Simulation summary

With PBEsol ΔSCF on r2SCAN+rVV10 geometries, we obtain for a surface Ru atom (bonded to H and 9 Ru; 1.2 Å below the adsorbate-free surface's top heavy atom) beside intact adsorbed SiMe3(NMe2) on Ru(0001), with a quarter layer of O in hcp hollows (2×2) (coverage 0.99 per nm²) (remark: its lab check passed, but had no case like this) a Ru 3d5/2 binding energy (referenced to the Fermi level, calibrated to one measured line) of 279.61 eV and an E_B(Ru 3d5/2) − E_B(substrate Ru 3d5/2) of -0.38 eV.